{"compound": "AgSn2", "space_group": "No. 225", "system": "+1.6% biaxial strain in the (111) plane, other dimensions held", "method": "HSEsol", "min. optical phonon freq. at Γ (imag. as negative) [1/cm]": 82.17}
{"compound": "Sn2Si5Ge", "space_group": "No. 6", "method": "r²SCAN", "ΔHf [eV/atom]": 0.14}
{"compound": "Al2PSb", "space_group": "C2/m", "system": "on the lattice of Ga2PSb", "method": "PET-OMat-S (machine-learned potential)", "remark": "without LO-TO splitting", "highest-frequency Γ mode without LO–TO splitting [1/cm]": 302}
{"compound": "SnPt2S2Te2Se2", "space_group": "No. 8", "method": "rVV10", "bulk modulus K [GPa]": 44}
{"compound": "ilmenite-type zinc metagermanate", "space_group": "No. 148", "system": "+2.4% biaxial strain in the (0001) plane", "method": "r²SCAN", "elastic strain energy [meV per atom]": 16.19, "direction-averaged in-plane stress σip (positive for tension) [GPa]": 10.66}
{"compound": "Hf6Mn3NiIr2", "space_group": "Immm", "method": "mBEEF", "magnetization M [μ_B/atom]": 0.13}
{"compound": "YScIn2N4", "space_group": "No. 10", "method": "GGA-PBEsol", "ΘD (elastic) [K]": 534.1}
{"compound": "MgFe2O3", "space_group": "No. 12", "system": "at 1.5 GPa", "method": "r2SCAN+rVV10", "remark": "not the ground state", "cell volume per atom [Å3/atom]": 9.5}
{"compound": "Li2BiIO6", "space_group": "No. 225", "method": "evGW0@r2SCAN", "computed direct band gap [eV]": 4.313}
{"compound": "FrTl2TaO4", "space_group": "No. 121", "method": "PET-MAD-S 1.6 (machine-learned potential)", "cell volume per atom [Å3/atom]": 22.9}
{"compound": "zinc-blende beryllium telluride", "method": "GGA-PBEsol", "cell volume per atom [Å3/atom]": 22.0}
{"compound": "Zr3Sb", "space_group": "Pm-3m", "method": "rSCAN", "average DOS within approximately ±0.2 eV of the Fermi level [states/eV per atom]": 1.285, "average Fermi velocity [10⁵ m/s]": 3.156}
{"compound": "RuAg", "space_group": "No. 221", "method": "GGA-PBEsol", "cell volume per atom [Å3/atom]": 14.9}
{"compound": "ZnIr2Sn2", "space_group": "P-3m1", "method": "HSE", "cell volume per atom [Å3/atom]": 18.0}
{"compound": "Cs2Au2Zn2TeSe3", "space_group": "No. 8", "method": "GGA-PBEsol", "cell volume per atom [Å3/atom]": 29.4}
{"compound": "Ag8CuNi", "space_group": "Cmmm", "method": "MACE-MPA-0 (machine-learned potential)", "aggregate shear-wave velocity VS [km/s]": 1.727, "ΘD (elastic) [K]": 226.2}